Calculated properties

FeAuBrCl3 in P1 by r2SCAN+U+rVV10 => effective electron mass at 7° to the a direction 7.5 m_e, conduction-band effective mass 19° off the ac-plane normal 25 m_e